When an O atom (bonded to 2 Ga and 1 Zn; 3.44 Å from the defect) at interstitial H (charge +1; as a hydroxyl; nearest metals Ga at 2.3 Å, Ga at 2.5 Å, In at 3.2 Å, Ga at 3.4 Å and In at 3.5 Å) in amorphous InGaZnO₄ generated with a cooling rate of 270 K/ps is calculated with r²SCAN (remark: such values missed their lab check; a learned potential made the glass; includes a lasting rearrangement of the glass), the ¹⁷O quadrupolar coupling constant C_Q is -4.27 MHz and the electric field gradient asymmetry parameter is 0.60.